Simulation summary

Compound & Symmetry & System & Method & Spacing of the Ru-Ru neighbours stretched most by the load at 10% strain in tension [Å] & Spacing of the Ru-Ru neighbours stretched most by the load at 10.5% strain in tension [Å] & Spacing of the Ru-Ru neighbours stretched most by the load at 11.1% strain in tension [Å] & Spacing of the Ru-Ru neighbours stretched most by the load at 12.5% strain in tension [Å] & Spacing of the Ru-Ru neighbours stretched most by the load at 15% strain in tension [Å] \\
\hline
Ru & P63/mmc & ordered alloy with V on 1 of 16 Ru sites, neutral Ru15V cell of symmetry P-6m2, in tension along [0001], other stresses relaxed & r²SCAN & 2.849 & 2.876 & 2.911 & 2.996 & 3.122 \\